{"formula": "bare Cu(111)", "case": "reaction Ru(EtCp)(dmpd) → C14H19Ru* + H* (by C-H scission; Ru(EtCp)(dmpd) = (2,4-dimethylpentadienyl)(ethylcyclopentadienyl)ruthenium) at a full inhibitor layer of butanethiol (bound by BuSH → C4H9S* + ½ H2; 6.1 per nm²), less one molecule per cell,, 1.48 nm² cell, gas at 10 Pa", "xc": "transition-state theory on optB88-vdW//r²SCAN+rVV10", "remark": "not checked against measurements; a product has no bond to the surface, and might desorb; an unconfirmed saddle; with estimated vibrations", "log kb (base 10, backward reaction, s⁻¹) at 250 °C": -4.5}
{"formula": "amorphous HfO2 with 6.7 F per nm²", "case": "reaction F* + Hf(MeCp)2Me(OMe) → OMe* + Hf(MeCp)2MeF (Hf(MeCp)2Me(OMe) = methoxo(methyl)bis(methylcyclopentadienyl)hafnium), 1.19 nm² cell, gas at 10 Pa", "xc": "transition-state theory on rev-vdW-DF2//r²SCAN+rVV10", "remark": "not checked against measurements; one patch of a glass that a learned potential made; the slab has a lower form", "Ea,des of the gaseous product at 250 °C (Arrhenius) [eV]": 0.74, "log10 of the desorption rate constant of the gaseous product in s⁻¹ at 250 °C": 12.1}
{"formula": "bare Ru(0001) surface", "case": "reaction HfCl4 → HfCl3* + Cl* at a full inhibitor layer of 1,3-diisopropylimidazol-2-ylidene (bound by IiPr → C9H15N2* + ½ H2; 1.9 per nm²), less one molecule per cell,, 1.57 nm² cell, gas at 10 Pa", "xc": "transition-state theory on r²SCAN+rVV10", "remark": "not checked against measurements; the product can fall back, so it assumes a further step that takes 1 s; with estimated vibrations", "log10 of net reaction events per site per second at 150 °C, disregarding competing reactions": -0.3, "log10 of net reaction events per site per second at 250 °C, disregarding competing reactions": -0.1, "log10 of net reaction events per site per second at 350 °C, disregarding competing reactions": 0.0}
{"formula": "bare TiN(100) slab", "case": "H2O adsorbed on a full inhibitor layer of trimethoxy(propyl)silane (bound by Si(nPr)(OMe)3 → SiC5H13O2* + CH3O*; 1.7 per nm²), 1.78 nm² cell", "xc": "transition-state theory on rev-vdW-DF2//r²SCAN+rVV10", "remark": "r2SCAN+rVV10 missed its lab check on layers' densities and losses", "activation energy for molecular desorption from the Arrhenius equation at 250 °C [eV]": 0.47, "log10(k_des/s⁻¹) for molecular desorption at 150 °C": 11.1, "log10(k_des/s⁻¹) for molecular desorption at 250 °C": 12.2, "log10(k_des/s⁻¹) for molecular desorption at 350 °C": 12.9}
{"formula": "bare W(110) surface", "case": "reaction HfCp(NMe2)3 → C11H22HfN3* + H* (by C-H scission; HfCp(NMe2)3 = (cyclopentadienyl)tris(dimethylamido)hafnium) at a full inhibitor layer of (dimethylamino)dimethyl(octyl)silane (bound by SiMe2(nOct)(NMe2) → SiC11H26N* + CH3*; 1.3 per nm²), less one molecule per cell,, 1.48 nm² cell, gas at 10 Pa", "xc": "transition-state theory on r²SCAN+rVV10", "remark": "not checked against measurements; the inhibitors move aside, over an unknown barrier; with estimated vibrations", "activation energy of the reaction from the adsorbed state, from the local Arrhenius slope at 250 °C [eV]": 0.81, "log₁₀ of the Arrhenius prefactor for the surface reaction starting from the adsorbed state, in s⁻¹, at 250 °C": 13.1, "base-10 logarithm of the unimolecular rate constant from the adsorbed state in s⁻¹ at 250 °C": 5.3, "log kb (base 10, backward reaction, s⁻¹) at 250 °C": 0.7, "log10 of the probability of reaction per gas-surface collision at 250 °C": 0.0}
{"formula": "α-cristobalite SiO2(101) with 4.9 Cl per nm²", "case": "reaction MoOCl4 → MoOCl3* + Cl* (opening one of the surface's Si-O bonds), 1.63 nm² cell, gas at 10 Pa", "xc": "transition-state theory on r²SCAN+rVV10", "remark": "this method missed its lab check on sticking probabilities; a lower path may exist; with estimated vibrations", "log₁₀ of the Arrhenius prefactor for the surface reaction starting from the adsorbed state, in s⁻¹, at 250 °C": 11.4, "base-10 logarithm of the unimolecular rate constant from the adsorbed state in s⁻¹ at 250 °C": -21.8}
{"formula": "bare NiAl(110) slab", "case": "reaction Hf(NEtMe)4 → Hf(NEtMe)3* + NEtMe* (Hf(NEtMe)4 = tetrakis(ethylmethylamido)hafnium), 0.92 nm² cell", "xc": "optB88-vdW//r²SCAN+rVV10", "remark": "r2SCAN+rVV10 missed its lab check on barriers; crowded by its periodic images", "barrier height measured from the adsorbed state [eV]": 0.62, "transition-state energy referenced to the reactants at infinite separation [eV]": -1.65}
{"formula": "amorphous Al2O3 with 7.2 OH per nm²", "case": "reaction [C8H11O2Si]* + Mo(CO)6 → [C8H11O2Si]Mo(CO)5* + CO at a full inhibitor layer of trimethoxy(phenyl)silane (bound by SiPh(OMe)3 + H* → SiC8H11O2* + CH4O; 1.8 per nm²), less one molecule per cell,, 1.11 nm² cell, gas at 10 Pa", "xc": "transition-state theory on HSE06-D3(BJ)//r²SCAN+rVV10", "remark": "not checked against measurements; one patch of a glass that a learned potential made; the slab has a lower form; with estimated vibrations", "base-10 logarithm of the unimolecular rate constant from the adsorbed state in s⁻¹ at 250 °C": -2.7}
{"formula": "bare Mo(110)", "case": "(tert-butylimido)tris(dimethylamido)tantalum adsorbed on a full inhibitor layer of butanethiol (bound by BuSH → C4H9S* + ½ H2; 5.9 per nm²), 1.54 nm² cell, gas at 10 Pa", "xc": "transition-state theory on optB88-vdW//r²SCAN+rVV10", "remark": "not checked against measurements; with estimated vibrations", "log10(equilibrium coverage) of the molecularly adsorbed species at 250 °C, as a fraction of sites and with reactions neglected": -8.6}
{"formula": "disordered RuO2 layer on Ru(0001), with 3.8 OH per nm² (a model of ruthenium's native oxide)", "case": "bis(ethylcyclopentadienyl)ruthenium adsorbed on a full inhibitor layer of acetic acid (bound by AcOH + OH* → C2H3O2* + H2O; 3.8 per nm²), less one molecule per cell,, 1.57 nm² cell, gas at 10 Pa", "xc": "transition-state theory on rev-vdW-DF2//r²SCAN+rVV10", "remark": "not checked against measurements; a better pose may have been missed; its electronic state is in doubt; one patch of a glass that a learned potential made; the reference layer relaxed to a lower form; with estimated vibrations", "log10(equilibrium coverage) of the molecularly adsorbed species at 250 °C, as a fraction of sites and with reactions neglected": -7.7}
{"formula": "hydroxyl-covered wurtzite ZnO(0001) (bridging OH coverage 5.6 nm⁻²)", "case": "reaction O-H* + Hf(NMe2)4 → O-Hf(NMe2)3* + HNMe2 (Hf(NMe2)4 = tetrakis(dimethylamido)hafnium) at a full inhibitor layer of (dimethylamino)trimethylsilane (bound by SiMe3(NMe2) + H* → SiC3H9* + C2H7N; 2.8 per nm²), 1.44 nm² cell", "xc": "optB88-vdW//r²SCAN+rVV10", "remark": "not checked against measurements; the polar slab has an unscreened field", "transition-state energy referenced to the reactants at infinite separation [eV]": 2.44, "barrier height measured from the adsorbed state [eV]": 3.20, "ΔETS, inhibited minus uninhibited surface, each at its best site [eV]": 5.33, "energy change of reaction from isolated reactants to adsorbed products [eV]": 1.65, "ΔE, separated reactants → separated products [eV]": 0.92}
{"formula": "Si(100)-(2×1), with one NH2 and one H on each dimer, and every NH2 on the same side of the row", "case": "reaction Ru(tmm)(CO)3 → Ru(tmm)(CO)2* + CO (Ru(tmm)(CO)3 = tricarbonyl(trimethylenemethane)ruthenium), 1.18 nm² cell, gas at 10 Pa", "xc": "transition-state theory on ωB97M-V//r²SCAN+rVV10", "remark": "r2SCAN+rVV10 missed its lab check on sticking probabilities", "log10 of net reaction events per site per second at 150 °C, disregarding competing reactions": -14.2, "log10 of net reaction events per site per second at 250 °C, disregarding competing reactions": -11.5, "log10 of net reaction events per site per second at 350 °C, disregarding competing reactions": -9.6, "log10 of net reaction events per site per second at 450 °C, disregarding competing reactions": -8.2}
{"formula": "amorphous WO3 with 4.1 OH per nm² (a model of tungsten's native oxide), carrying the product of O-H* + Ru(dmpd)2 → O-Ru(dmpd)* + Hdmpd", "case": "reaction Ru(dmpd)* + H2 → RuH* + Hdmpd, 1.46 nm² cell", "xc": "optB88-vdW//r²SCAN+rVV10", "remark": "not checked against measurements; a structure isn't fully relaxed; one patch of a glass that a learned potential made; the precursor's own reaction is doubtful", "ΔE, separated reactants → separated products [eV]": 3.39, "desorption energy of the gaseous by-product [eV]": 3.63}
{"formula": "bare Ir(111)", "case": "reaction MoCl5 → MoCl4* + Cl* at a full inhibitor layer of aniline (bound by aniline → aniline*; 1.3 per nm²), 1.59 nm² cell, gas at 10 Pa", "xc": "transition-state theory on optB88-vdW//r²SCAN+rVV10", "remark": "not checked against measurements; with estimated vibrations", "base-10 logarithm of the unimolecular rate constant from the adsorbed state in s⁻¹ at 400 °C": 9.8}